DFT results

compound & symmetry & case & functional & remark & result \\
\hline
A7 phosphorus & - & uniaxial [11̄00] strain of -0.5% & PBEsol+D3(BJ) & - & density of states within about 0.2 eV of the Fermi level 0.192 states/eV per atom; mean Fermi velocity 6.375 10⁵ m/s \\
CoNiCu6 & Cmmm & - & LDA & - & density of states within about 0.2 eV of the Fermi level 0.627 states/eV per atom; spin polarisation near the Fermi level -31.29 %; largest spin moment on one atom 1.456 μB \\
Hf₂Zr₃N₄ & #164 & under 12 GPa pressure & r²SCAN & doubtful & density of states within about 0.2 eV of the Fermi level 0.369 states/eV per atom \\
Ba2SrRuS6 & I4/m & at 3 GPa & r²SCAN & doubtful: the average over energy may be far from the value at the Fermi level itself, and can even change the other way & density of states within about 0.2 eV of the Fermi level 0.337 states/eV per atom \\
Nb₅Mo₃ & #123 & - & SCAN & doubtful: the k-mesh, or the interpolation on it, may be too coarse & density of states within about 0.2 eV of the Fermi level 0.802 states/eV per atom \\
Hf₃SSe₂Te₃ & #156 & -0.8% (0001) biaxial strain & r2SCAN+rVV10 & - & density of states within about 0.2 eV of the Fermi level 0.178 states/eV per atom; energy relative to the unstrained cell 1.299 meV/atom; mean in-plane stress, positive in tension -0.852 GPa \\
FeMn₂TiO₆ & #146 & - & OFR2 & - & density of states within about 0.2 eV of the Fermi level 0.453 states/eV per atom; spin polarisation near the Fermi level -90.98 %; largest spin moment on one atom 4.116 μB \\
Ta₅Nb₂ & #139 & - & revTPSS & - & density of states within about 0.2 eV of the Fermi level 1.376 states/eV per atom \\
Ni3P2 & P-4m2 & +3% uniaxial strain along [100] & optB88-vdW & - & density of states within about 0.2 eV of the Fermi level 0.748 states/eV per atom \\
CoCu₃Al₆ & #156 & - & TPSS & - & density of states within about 0.2 eV of the Fermi level 0.192 states/eV per atom \\
Ir₂CuAl₄ & #166 & +0.5% (0001) biaxial strain & GGA-PBEsol & - & density of states within about 0.2 eV of the Fermi level 0.254 states/eV per atom; energy relative to the unstrained cell 0.761 meV/atom; mean in-plane stress, positive in tension 1.781 GPa \\
Hf₂VS₆ & #148 & under 2 GPa pressure & r2SCAN+D3(BJ) & doubtful & density of states within about 0.2 eV of the Fermi level 0.359 states/eV per atom \\
Ca3LaSe4 & Cmmm & -2.25% uniaxial strain along [010] & r²SCAN & - & density of states within about 0.2 eV of the Fermi level 0.270 states/eV per atom; energy relative to the unstrained cell 5.889 meV/atom; uniaxial stress, positive in tension -3.217 GPa \\
CrNi₅ & #123 & - & r²SCAN & - & density of states within about 0.2 eV of the Fermi level 1.167 states/eV per atom; spin polarisation near the Fermi level -40.10 %; largest spin moment on one atom 0.797 μB \\
CoPdSi & #129 & - & GGA-PBEsol & - & density of states within about 0.2 eV of the Fermi level 0.746 states/eV per atom; shear modulus (Hill average) 73.29 GPa; Young's modulus (Hill average) 197.3 GPa; elastic constant C11 270.9 GPa; elastic constant C12 170.8 GPa; elastic constant C13 179.6 GPa \\
TiFe₃PtNi & #38 & - & GGA-PBEsol & doubtful & density of states within about 0.2 eV of the Fermi level 0.698 states/eV per atom; spin polarisation near the Fermi level -15.08 %; largest spin moment on one atom 2.327 μB \\
CaLaFe₄Pb₄ & #123 & - & AM05 & - & density of states within about 0.2 eV of the Fermi level 0.807 states/eV per atom; spin polarisation near the Fermi level -28.31 %; largest spin moment on one atom 2.730 μB \\
MgTaPt₂ & #225 & - & HSEsol & - & density of states within about 0.2 eV of the Fermi level 0.521 states/eV per atom; mean Fermi velocity 6.213 10⁵ m/s \\
LaGa₂Si₂ & #164 & same cell size and shape as LaAl₂Si₂ & LDA & - & density of states within about 0.2 eV of the Fermi level 0.481 states/eV per atom \\
WNi₇ & #187 & - & SCAN & - & density of states within about 0.2 eV of the Fermi level 0.945 states/eV per atom \\
CrCo₂Ge Heusler alloy & - & - & LDA & - & density of states within about 0.2 eV of the Fermi level 0.731 states/eV per atom; mean Fermi velocity 1.694 10⁵ m/s; spin polarisation near the Fermi level 76.77 %; largest spin moment on one atom 1.903 μB; magnetocrystalline anisotropy (positive for an easy axis) 0.000 meV/atom; magnetocrystalline anisotropy per volume (positive for an easy axis) 0.000 MJ/m³ \\
cobalt(II) telluride & #87 & - & LDA (VWN) & - & density of states within about 0.2 eV of the Fermi level 0.884 states/eV per atom \\
Ta₃Pt₅ & #65 & - & v2-sregTM & - & density of states within about 0.2 eV of the Fermi level 0.673 states/eV per atom \\
ZrTi₂PdSi₄ & #6 & +2.4% (010) biaxial strain & LAK & - & density of states within about 0.2 eV of the Fermi level 0.415 states/eV per atom \\